Calculations on orthorhombic N4Zr3 with r²SCAN yield a net moment of 0.00 μB per atom.

With r2SCAN+U, we obtain for MnPdF3 (space group P4/mmm) a net moment of 0.00 μB per atom.

Calculations on Mg2Pt (space group Fddd) with GGA-PBE yield a net moment of 0.00 μB per atom.

Calculations on O4TaTl (space group Pnc2) with HSE yield a net moment of 0.00 μB per atom.

With r2SCAN+rVV10, we obtain for CCl6F2Ta (space group P1) a net moment of 0.00 μB per atom.

With r2SCAN+rVV10, we obtain for F4O4Ti3 (space group P-4m2) a net moment of 0.00 μB per atom.

Calculations on As4CuFe3K2 (space group Ibam) with r2SCAN+rVV10 yield a net moment of 0.30 μB per atom.

With r²SCAN, we obtain for Ru2TaV (space group Fm-3m) a net moment of 0.00 μB per atom.

Calculations on Ca3LaSb3 (space group R3c) with r2SCAN+rVV10 yield a net moment of 0.00 μB per atom.

With GGA-PBE, we obtain for matlockite-type FISr a net moment of 0.00 μB per atom.

Calculations on Ir4Pt2ScTa (space group P4/mmm) with GGA-PBE yield a net moment of 0.00 μB per atom.

Calculations on B2KO6Ta (space group Pmn21) with r²SCAN yield a net moment of 0.00 μB per atom.

Calculations on N2TiV (space group Fd-3m) with r²SCAN yield a net moment of 0.00 μB per atom.

With r²SCAN, we obtain for AgI (space group Pnma) a net moment of 0.00 μB per atom.

Calculations on Li3ZnGa6 (space group R-3m) with r²SCAN yield a net moment of 0.00 μB per atom.

Calculations on NdSb4Ti3 (space group Fmmm) with GGA-PBE (remark: 4f moments left out) yield a net moment of 0.00 μB per atom.

Calculations on CsLuMnS3 (space group Cmcm) with r²SCAN yield a net moment of 0.00 μB per atom.

Calculations on BePRbS4 (space group I-4) with r2SCAN+rVV10 yield a net moment of 0.00 μB per atom.

With r2SCAN+rVV10, we obtain for Bi2O3 (space group Pmn21) a net moment of 0.00 μB per atom.

With GGA-PBE, we obtain for CuNi3Rh4 (space group P-4m2) a net moment of 0.00 μB per atom.

Calculations on Ce10Co2Si5 (space group I422) with r²SCAN yield a net moment of 0.00 μB per atom.

With r2SCAN+U, we obtain for Fe2Li2NiO5 (space group Cmcm) a net moment of 0.00 μB per atom.

With r²SCAN, we obtain for Hf3Rh4Ge4 (space group Immm) a net moment of 0.00 μB per atom.

Calculations on Co6Ga2Nb3Si (space group Immm) with r²SCAN yield a net moment of 0.58 μB per atom.